First-principles data

Ba2MgO3 (Immm) was studied in r2SCAN, where its electron band mass equals 0.52 mₑ.